We ran r2SCAN+D3(BJ) on C3H6N10O3 (space group P1) (at 6 GPa) (remark: doubtful) and found that its mean electron effective mass is 4.56 m_e.
When BaBiSe2F (space group P4/nmm) is calculated with WC, the mean electron effective mass is 0.14 m_e.
We ran HSE06+D3(BJ) on C24H16 (space group P2_1) (at 8 GPa) and found that its mean electron effective mass is 1.02 m_e.
When tetragonal platinum(II) sulfide is calculated with LDA, the mean electron effective mass is 1.08 m_e.
We ran rVV10 on C22H12N2O2S (space group P-1) (at 4 GPa) (remark: doubtful) and found that its mean electron effective mass is 3.94 m_e.
We ran HSE06 on ordered Mg0.25Hg0.5Zn0.25Te (space group P-4m2) (+0.5% uniaxial strain along [001]) and found that its mean electron effective mass is 0.08 m_e.
We ran SOGGA11 on ordered Al0.25Ga0.75Te0.75Se0.25 (space group Cm) (remark: doubtful) and found that its mean electron effective mass is 0.50 m_e.
When Al5As3Se3 (space group Pmm2) is calculated with mBJ (remark: doubtful), the mean electron effective mass is 0.38 m_e.